DFT results

Within HSE06, an In atom occupying a Ge lattice site (site 2 of 3) in SnGe3 (space group No. 164) (1 in 24) (remark: doubtful: the step to a band edge, which was taken from another method's bands, may not hold here) is found to have a calculated energy gap between occupied and unoccupied states of 0.000 eV.
Within WC, a neutral vacancy on the As sublattice (site 2 of 6) in InGaAlAs3 (space group No. 6) (24-atom cell) is found to have a calculated energy gap between occupied and unoccupied states of 0.000 eV.
A neutral W interstitial in W4SSe7 (space group P3m1) (36-atom cell) was studied in optB88-vdW, where its calculated energy gap between occupied and unoccupied states equals 0.000 eV.
A neutral vacancy on the Sn sublattice (site 3 of 3) in Hf2ZrSn3N8 (space group No. 1) (28-atom cell) was studied in HSE03, where its calculated energy gap between occupied and unoccupied states equals 0.588 eV, its total magnetization of the cell equals 4 μB and its maximum local spin moment equals 0.626 μB.
Within PBEsol, Si substituting for N (site 3 of 3) in Sc5InN6 (space group P-3m1) (1 in 18) is found to have a calculated energy gap between occupied and unoccupied states of 0.000 eV.
Within PBEsol, In substituting for Sn (6-fold site) in Sn2GeSeTe2 (space group P3m1) (1 in 8) is found to have a calculated energy gap between occupied and unoccupied states of 0.000 eV.
Within PBEsol, a neutral Ga vacancy (site 5 of 5) in Ga5As3Sb2 (space group Cm) (30-atom cell) (remark: doubtful: the moment doesn't fit the electron count, so bands are partly filled on this k-mesh) is found to have a calculated energy gap between occupied and unoccupied states of 0.000 eV.
Within PBEsol, P substituting for Ge (site 1 of 3) in Sn5SiGe6 (space group P31m) (1 in 18) is found to have a calculated energy gap between occupied and unoccupied states of 0.000 eV.
A N atom occupying an O lattice site in CrReO4 (space group No. 215) (6.25% N) was studied in r2SCAN+rVV10, where its calculated energy gap between occupied and unoccupied states equals 0.000 eV.
Within LDA, a neutral As-on-P antisite in InGaPAs (space group No. 25) (32-atom cell) is found to have a calculated energy gap between occupied and unoccupied states of 0.037 eV.
Within PBE+D3(BJ), a Sn atom occupying an As lattice site (site 1 of 8) in InGa3As4 (space group No. 8) (1 in 24) is found to have a calculated energy gap between occupied and unoccupied states of 0.000 eV.
A neutral vacancy on the Na sublattice in NaSr2O6Cl (space group No. 225) (40-atom cell) was studied in PBE, where its calculated energy gap between occupied and unoccupied states equals 0.000 eV.